[DFT (PBEsol)] KAuCl2 (space group C2/m) (remark: doubtful): hole mass (harmonic mean over directions) = 1.983 m_e
[r2SCAN meta-GGA] Mn2Fe4MgZnN2 (space group I4/mmm): volume = 11.7 Å³ per atom
[vdW-DF3-opt1] Ca5LaN4 (space group C2/m), (010) slab, thickness t = 7.2 Å: density of states within about 0.2 eV of the Fermi level = 0.297 states/eV per atom
[r2SCAN+D3(BJ)-ATM] Cd2CuP2O8 (space group P-1), (001) slab, thickness t = 19.5 Å: surface energy = 0.56 J/m²
[rVV10] Ni6In2N (space group P4/mmm), neutral H interstitial defect, supercell size: 36 atoms: density of states within about 0.4 eV of the Fermi level = 0.707 states/eV per atom
[PET-OMAD-S (machine-learned potential)] Nb3WV2C6 (space group Pm), neutral C vacancy defect (site 6 of 6), 24-site supercell, all Δμ = 0 relative to the elemental phases: formation energy = -0.20 eV
[r2SCAN meta-GGA] D03-ordered triiron aluminide, Mn-on-Al substitution, sublattice concentration 1/8: substitution energy = 0.62 eV
[DFT (PBEsol)] Mn2CoAl2B2 (space group Cmmm) (remark: without LO-TO splitting): highest zone-center phonon = 916 cm⁻¹
[r2SCAN+SOC] SrNi3Al2 (space group P6/mmm), In-on-Al substitution, sublattice concentration 1/12: density of states within about 0.4 eV of the Fermi level = 0.425 states/eV per atom
[DFT (PBEsol)] L12 Ni3Ge (space group Pm-3m), Au substituting for Ni, 4.17% Au: density of states within about 0.4 eV of the Fermi level = 0.598 states/eV per atom
[HISS] MoRh2Co (space group I4/mmm): density of states within about 0.2 eV of the Fermi level = 0.333 states/eV per atom, spin polarisation near the Fermi level = -21.77 %, largest spin moment on one atom = 2.481 μB
[HSE06 hybrid DFT] Sc2IrAl (space group P4/mmm), (110) surface, 4.7 Å film (remark: doubtful: the k-mesh, or the interpolation on it, may be too coarse): density of states within about 0.2 eV of the Fermi level = 0.491 states/eV per atom
[DFT (PBEsol)] Zr2ZnN (space group R-3m), (11-20) slab, thickness t = 4.9 Å: surface energy = 1.95 J/m²
[r2SCAN meta-GGA] CaAuSb (space group P63mc), (11-20) slab, thickness t = 4.6 Å (remark: doubtful): ionization energy = 4.26 eV
[DFT (PBEsol)] PtIn2 (space group Fm-3m), Ta substituting for In, 1 in 16: substitution energy = 0.91 eV
[mBEEF] Ti4InBiN2 (space group P-6m2), neutral Bi-on-Ti antisite (site 2 of 2), 32-atom cell, from the pure elements (remark: doubtful: it includes the strain energy of another functional's geometry): formation energy = 4.65 eV
[r2SCAN meta-GGA] hexagonal tantalum heminitride (space group P-31m), (11-20) slab, thickness t = 10.5 Å: work function = 3.89 eV
[r2SCAN+rVV10] Cd3Zn3Se2Te4 (space group P3m1), Mn-on-Zn substitution (site 2 of 3), sublattice concentration 1/9 (remark: doubtful: it includes the strain energy of another functional's geometry): substitution energy = -0.07 eV
[MS-B86bl] Sr2HfZrO6 (space group I4/m) (remark: doubtful): hole mass (harmonic mean over directions) = 2.187 m_e
[r2SCAN meta-GGA] Ba3Mg4Zn4 (space group I-42m), neutral Mg-on-Zn antisite, 33-atom cell: density of states within about 0.4 eV of the Fermi level = 0.753 states/eV per atom
[r2SCAN meta-GGA] Y4ScAu5 (space group P4/mmm): formation energy = -0.92 eV per atom
[HSE06 hybrid DFT] Al6BP7 (space group R3m), Se-on-P substitution (site 4 of 7), sublattice concentration 1/21: calculated widest gap near the Fermi level = 1.459 eV, calculated gap between filled and empty levels = 0.000 eV, largest spin moment on one atom = 0.041 μB
[r2SCAN+D3(BJ)-ATM] BaPdCl4 (space group Pbcn): calculated widest gap near the Fermi level = 2.967 eV, calculated gap between filled and empty levels = 1.516 eV
[HSE06 hybrid DFT] Sr5Se4Te (space group I4/m), (001) surface, 6.3 Å film: ionization energy = 5.14 eV